r²SCAN run on Mg3Y2Co2 (space group Cmmm), (100) face, film thickness 3.7 Å finished: average DOS within approximately ±0.2 eV of the Fermi level = 0.625 states/eV per atom, DOS spin polarization near EF = -15.76 %, maximum local spin moment = 1.512 μ_B
r2SCAN+D4 run on MgAgCu2 (space group I-4m2), (100) face, film thickness 3.8 Å finished: average DOS within approximately ±0.2 eV of the Fermi level = 0.387 states/eV per atom